Computed values

| compound | space group | functional | remark | energy of formation [eV/atom] |
|---|---|---|---|---|
| Pt2Se3S | P-3m1 | HSE06+D3(BJ) | doubtful: it includes the strain energy of another functional's geometry | -0.46 |
| tetragonal rubidium palladium hydride (Rb$_2$PdH$_4$) | P4$_2$/mnm, #136 | r²SCAN+D3(BJ) | - | -0.35 |
| Zr3TiTe12 | Cm | HSE06+D3(BJ) | doubtful: it includes the strain energy of another functional's geometry | -0.78 |
| tetragonal indium gold germanide (InAu$_7$Ge$_2$) | I4/mmm, #139 | hybrid DFT (HSE06) | doubtful: it includes the strain energy of another functional's geometry | 0.03 |
| trigonal Cs$_3$RbKNaAs$_2$ | P3m1, #156 | DFT (r2SCAN) | - | -0.44 |
| hexagonal Mg-Y-Zn compound Mg$_3$YZn$_3$ | P6$_3$/m, #176 | DFT (r2SCAN) | - | -0.18 |
| monoclinic Bi4TeSeS | P2_1/m | r²SCAN+D3(BJ) | - | -0.28 |
| CsRb3Ni2Bi4 | Amm2 | DFT (PBEsol) | - | -0.22 |
| orthorhombic ruthenium aluminum germanide (Ru$_4$Al$_3$Ge$_3$) | Cmmm, #65 | DFT (PBEsol) | - | -0.43 |
| tetragonal Zr$_3$Pd$_4$Sb$_2$As$_2$ | I-42m, #121 | hybrid DFT (HSE06) | - | -0.93 |
| Mg3Pd3Ga2 | Cmcm | r²SCAN+rVV10 | - | -0.56 |
| tetragonal scandium zirconium titanium phosphide (ScZrTi$_2$P$_2$) | I4mm, #107 | N12 | doubtful: it includes the strain energy of another functional's geometry | -1.28 |
| Sr2Hg3Al | P-6m2 | SG4 | - | -0.44 |
| tetragonal SnAg2BeTe4 | I-4 | SCAN | doubtful: it includes the strain energy of another functional's geometry | -0.19 |
| cubic Cu-Ir-In compound Cu$_3$IrIn$_8$ | Pm-3m, #221 | r²SCAN+D3(BJ)-ATM+SOC | - | -0.12 |
| orthorhombic Zr$_3$Ti$_2$C$_4$N | Imm2, #44 | SCAN+rVV10 | doubtful: it includes the strain energy of another functional's geometry | -1.20 |
| La3PdSn3Ge2 | P-62m | PET-MAD-S 1.6 (machine-learned potential) | - | -0.83 |
| tetragonal Ta-Rh-Ga-Sn compound Ta$_8$Rh$_2$GaSn | P422, #89 | DFT (r2SCAN) | - | -0.16 |
| orthorhombic hafnium zirconium aluminum nitride (HfZr$_5$Al$_2$N$_2$) | Amm2, #38 | MS-PBEl | - | -0.98 |
| tetragonal cesium silver chloride (CsAgCl$_2$) | P4/nmm, #129 | mBEEF | doubtful: it includes the strain energy of another functional's geometry | -1.47 |
| orthorhombic Ga$_5$As$_3$Se$_3$ | Pmm2, #25 | DFT (PBEsol) | - | -0.42 |
| triclinic CaLa$_2$RhS$_5$O | P1, #1 | DFT (r2SCAN) | - | -1.96 |
| trigonal ordered Mg$_{0.25}$Zn$_{0.75}$Te | P3m1, #156 | DFT (r2SCAN) | - | -0.67 |
| trigonal titanium copper fluoride (TiCu$_2$F$_8$) | P-3m1, #164 | SevenNet-0 (machine-learned potential) | - | -2.22 |